Simulation summary

crystal; space group; case; theory; remark; average volume per atom [Å3/atom]
MgLu2O4; Imma; -; DFT-PBEsol; -; 13.1
Co7Al; Fm-3m; -1.5% uniaxial strain along [001]; PET-OMat-S (machine-learned potential); -; 11.0
Be₂Ge₂P₃Sb; #5; -; DFT-PBEsol; -; 19.0
AlLa₃O; #221; -; AM05; -; 24.6
B2 AlPd; -; -; vdW-DF3-opt2; -; 14.3
AgAu₄In₃Sr₄; #1; -; PET-OMAD-S (machine-learned potential); -; 25.5
CuAl2-type CuIn₂; -; -; PET-OMat-S (machine-learned potential); -; 20.4
Au₂Zr; #139; -; OFR2; -; 18.4
AuC4N3; Ima2; -; rVV10; doubtful: it relaxed to a cell whose proportions differ from the given one's by over 8%; 15.2
AsO₄V; #141; -; DFT (LDA); -; 11.5
Ag₂Na₄ORb₂S₃; #6; -; PBE0+SOC; -; 27.1
BePb₄SSe₄; #160; -; DFT-HSE06; -; 32.6